Calculated properties

Formula	Symmetry	Case	Method	Remark	Result
TiSi2	Cmcm	free-standing 1.82 nm thick (110) film, 32 atomic layers, both faces Si-terminated and cut 0.40 Å above the next Si layer, 300 K, current along [001]	PBEsol on rescaled r2SCAN geometries	not checked against measurements	ballistic conductance per width (Fermi level shifted by -0.2 eV) 5.31 G₀/nm; ballistic conductance per width (Fermi level shifted by -0.1 eV) 5.44 G₀/nm; ballistic conductance per width (Fermi level shifted by +0.1 eV) 6.99 G₀/nm; ballistic conductance per width (Fermi level shifted by +0.2 eV) 6.91 G₀/nm
antiparallel bilayer of CdCl2 on ZrSe2 with its upper layer shifted 5/6 of the cell's long diagonal from AbC CbA stacking	-	in-plane positions lettered from the bottom up, anions as capitals, layers strained to match, AbC AcB corresponds to 1/3	r2SCAN+rVV10	not checked against measurements	energy relative to AbC AcB stacking 44.15 meV per unit cell; interlayer spacing between the facing atomic planes 3.460 Å; electrostatic potential step (vacuum above minus below) 68.4 mV
hydroxylated wurtzite ZnO(0001), with 5.6 bridging OH per nm²	-	surface Zn atom (bonded to 3 O, and to O of the adsorbate; 1.4 Å below the adsorbate-free surface's top heavy atom) beside the adsorbed product of the step OH* + EtOH → OEt* + H2O, coverage 0.92 per nm²	r2SCAN ΔSCF on r2SCAN+rVV10 geometries	the slab has an unscreened polarization field; the slab's own field lowers the top's lines by roughly 0.2 eV against the substrate's; the product may have lower forms	core-level Zn 2p3/2 binding-energy shift (relative to the substrate's own line) 0.27 eV; initial-state part of the Zn 2p3/2 shift (relative to the substrate's own line) 0.18 eV
magnesium oxide (MgO)	-	V_O–Ga_Mg complex, charge 0, spin 1/2, about C4v symmetry, nucleus: O with 5 Mg at 2.03 to 2.11 Å and 1 Ga at 2.23 Å, 2.23 Å from the atom with the most spin, mean of 4 alike	PBEsol on HSE06 geometries	-	isotropic ¹⁷O hyperfine coupling a -48.3 MHz; axial ¹⁷O hyperfine coupling b (A∥ = a + 2b) -6.17 MHz; quadrupole coupling eQVzz/h of ¹⁷O -0.51 MHz; net spin on the atom (in its Voronoi cell) 0.042 electrons
bare Ge(111)-(2×2) surface with adatoms	-	reaction AsH2C(CH3)3(g) → AsHC(CH3)3* + H* (dissociative adsorption; AsHC(CH3)3 goes to the Ge rest atom and H to the Ge adatom) at an adatom and the nearest rest atom (bare Ge and bare Ge), lateral cell area of 1.66 nm²	HSE06-D3(BJ)//r2SCAN+rVV10	not checked against measurements	adsorption energy before reaction (negative if bound) -0.84 eV; reaction energy (from the separated reactants to the product) -1.51 eV
gas-phase reaction MoOCl3 + HN(CH3)2 → MoO(N(CH3)2)Cl2 + HCl	-	-	PW6B95-D3(BJ)//ωB97X-D3(BJ)	the same calculation in ωB97M-V missed its lab check on transition metals' reaction enthalpies	reaction enthalpy at 298 K -1.7 kJ/mol
α-cristobalite SiO2(101) with 4.9 single silanols per nm²	-	band of the antisymmetric C-H stretch of CH3 bonded to C (4 modes per cell) at the reacting site after the step O-H* + Hf(MeCp)2Me(OMe) → O-Hf(MeCp)2Me* + MeOH, 1.6 nm² cell	rev-vdW-DF2	the product may have lower forms	mean length of the stretching bonds 1.102 Å
homogeneous gas reaction in which Mo(CH2CHCHCH2)2 oxidatively adds SiH2Cl2 to afford Mo(CH2CHCHCH2)2(SiH2Cl)Cl	-	-	ωB97X-D3(BJ)	-	Hirshfeld charge on the Mo in the first reactant 0.45 e; Si-Cl distance (reacting bond in the second reactant) 2.04 Å; Si-Cl Mayer bond order (reacting bond in the second reactant) 1.18; Hirshfeld charge on the Si in the second reactant 0.35 e
zinc-blende CdTe	F-43m	Ge on Cd's site, charge +2	r²SCAN	such values missed their lab check, which had only other elements	initial-state Te 3d binding-energy shift from the perfect crystal (mean over 4 atoms 2.7 Å from the defect's centre) 1.22 eV; initial-state Cd 3d binding-energy shift from the perfect crystal (mean over 11 atoms 4.7 Å from the defect's centre) 0.58 eV
hydroxylated m-ZrO2(-111) at a bridging OH coverage of 4.5 nm⁻²	-	Si atom (bonded to 4 H, and to 2 O of the surface) of intact adsorbed SiH4, surface coverage 0.75 nm⁻²	HSE06 ΔSCF on r2SCAN+rVV10 geometries	its lab check passed, but had no case like this; a bond of the surface opens	core-level Si 2p3/2 binding energy (from the vacuum level of the adsorbate-free surface, calibrated to one measured line) 105.30 eV
gallium nitride (GaN)	-	Ca_Ga, q = 0, S = 1/2, approximate Cs symmetry	HSE	-	net spin on all the Ca atoms 0.04 electrons; net spin on all the Ga atoms -0.02 electrons; net spin on all the N atoms 0.98 electrons
CH2CHCHC(ads) → CHCHCHC(ads) + H(ads) on NiSi(010) (Ni/Si termination, b < a < c)	-	-	harmonic transition-state theory on optB88-vdW//rev-vdW-DF2	the same calculation in rev-vdW-DF2 missed its lab check on barriers	log10 of the forward rate constant in s⁻¹ (200 °C) 4.8; log10 of the forward rate constant in s⁻¹ (300 °C) 6.3; log10 of the forward rate constant in s⁻¹ (400 °C) 7.3
gaseous PtCl(CO)	-	name: carbonylchloroplatinum	binary-encounter-Bethe (BEB) theory on G0W0 levels//ωB97X-D3(BJ)	not checked against measurements	electron-impact ionization rate coefficient (Maxwellian electrons, kT = 2 eV) 3.6e-16 m³/s; electron-impact ionization rate coefficient (Maxwellian electrons, kT = 3 eV) 2.9e-15 m³/s; electron-impact ionization rate coefficient (Maxwellian electrons, kT = 5 eV) 1.9e-14 m³/s; electron-impact ionization rate coefficient (Maxwellian electrons, kT = 10 eV) 9.3e-14 m³/s
elementary step CF2C(O)CC(CF)O* → CC(O)CC(CF2)O* + F* on the Al/Cu-terminated η2-CuAl(001) surface, with cell axes ordered b < c < a	-	-	optB88-vdW//rev-vdW-DF2	not checked against measurements	reaction energy (each species adsorbed separately) -2.43 eV
W at the coincidence interface of Rh(111) with Ti(0001)	-	one solute atom per 1.00 nm², matched at 16:13 surface cells, rotated by 13.9°, Ti strained by 1.6% and 1.6%	r²SCAN	this method missed its lab check; an idealized interface, with no sites tried inside the Ti; the conductor would break within itself first	Rice-Wang change in the work of separation per solute atom (negative if embrittling) (solute on the Ti fracture surface) 3.54 eV; change in the work of separation per area (solute on the Ti fracture surface) 0.57 J/m²
amorphous In-Ga-Zn oxide (In:Ga:Zn = 2:1:2)	-	Ga atom (bonded to 4 O; 3.45 Å from the defect) at interstitial H (charge -1; as a hydroxyl; nearest metals Zn at 2.3 Å, Zn at 2.4 Å, In at 2.4 Å, Zn at 2.5 Å and Ga at 3.3 Å)	LAK on r2SCAN geometries	such values missed their lab check; a learned potential made the glass; it may ionize in a larger cell; metals trap two of the electrons, and in HSE06 such forms are almost never as stable as charge +1	quadrupole coupling C_Q of ⁷¹Ga 7.6 MHz